DFT results

Task: estimate the HISS result for O_i near the interfaces of the HfO2/SiO2/Si(001) stack (0.8 Å into the Si from interface 1, the upper (001) face of Si against SiO2, bonded to 2 Si at charge 0, bonded to 2 Si at charge -2, Fermi level at the VBM of Si, against O2 molecules) (remark: one site in one model; the defect moves or rebonds away from this site; not converged with the cell's size; not checked against measurements).
Answer: formation energy (charge 0) -4.07 eV

Q: What does r²SCAN molecular dynamics give for one impact of a neutral 25 eV H atom on bare Mo(110) (incident along the normal, on a line that passes 0.87 Å from Mo at the top and 0.84 Å from Mo 2.1 Å below the top, slab at 0 K, depths below the host's highest atom, negative above it) (remark: one trajectory, not a mean; leaves out the loss to the electrons, which may be larger)?
A: The distance from the projectile to its nearest atom (at 5.6 fs) is 1.60 Å, the distance from the projectile to its nearest atom (at 6.5 fs) is 1.45 Å, the distance from the projectile to its nearest atom (at 17.6 fs) is 0.81 Å, the distance from the projectile to its nearest atom (at 30.5 fs) is 1.04 Å, the distance from the projectile to its nearest atom (at 43.9 fs) is 1.17 Å and the distance from the projectile to its nearest atom (at 56 fs) is 1.82 Å.

Q: What does PBE0-D3(BJ)/SMD//B3LYP-D4 give for the aqueous cleavage of the Al-O bond of Al(OH)2(H2O)-OAl(OH)2(H2O) (a cluster model of Al2O3) by H2PO4⁻ (3 further explicit waters, etchant at 1 mol/L, a path on which the metal first binds the new group) (remark: this method missed its lab check; the metal has fewer neighbors than in many solids, so may react far more easily than its film; the metal may hold too few waters; ωB97M-V's barriers on metals are below measured ones; forms with a further bridge, which can be much lower, were left out)?
A: The Gibbs energy barrier at 25 °C (largest rise from the reactants or any minimum reached first) is 22.5 kJ/mol and the log10 of the Eyring rate per bond in s⁻¹ (25 °C, 1 mol/L of etchant) is 8.9.

Task: estimate the harmonic transition-state theory on r²SCAN+rVV10//rev-vdW-DF2 result for the elementary step SiH4* → SiH3* + H* on NiSi(111) (Ni/Si termination) precovered with 1.9 ethylcyclopentadienyl (EtCp) per nm² (1.54 nm² cell) (remark: the same calculation in rev-vdW-DF2 missed its lab check on clean surfaces' barriers; the saddle has no imaginary mode on a rigid slab).
Answer: log10 of the backward rate constant in s⁻¹ (300 °C, per site at unit coverages) -0.1 and log10 of the reaction probability per collision from the gas (300 °C, if the layer doesn't block it) -1.0